Within rev-vdW-DF2, the reaction Mo(C6H6)2* → Mo(C6H6)* + C6H6* on Si-terminated tetragonal MoSi2(112) precovered with 1.2 C6H6 per nm² (1.65 nm² cell) (remark: this method missed its lab check on clean surfaces' barriers; the path may rise further; any barrier to entering the layer is left out; only an estimate, as no saddle converged) is found to have an apparent activation energy relative to the gas-phase reactant of -0.99 eV. the reaction SiF3CH3* → SiF2CH3* + F* on Ni/Si-terminated NiSi(010) (axes b < a < c) was studied in RPBE//rev-vdW-DF2, where its apparent activation energy relative to the gas-phase reactant equals 1.26 eV. Within optB88-vdW//rev-vdW-DF2, the reaction TaCl5* → TaCl4* + Cl* on Al-terminated Al3Ta(110) precovered with 17.2 H per nm² (1.4 nm² cell) (remark: the same calculation in rev-vdW-DF2 missed its lab check on clean surfaces' barriers; the surface itself rearranges; the search may have missed a lower arrangement of the layer; may include a further rebuilding of the surface; any barrier to entering the layer is left out) is found to have an apparent activation energy relative to the gas-phase reactant of -1.62 eV. Within RPBE//rev-vdW-DF2, the reaction Ru(dmpd)2* → Ru(CH3C(CH2)CC(CH2)CH3)(dmpd)* + H* on Ru(10-11) (dmpd: 2,4-dimethylpentadienyl) (remark: the barrier may be far too high, as the path may not begin at the reactant's lowest pose) is found to have an apparent activation energy relative to the gas-phase reactant of 1.61 eV.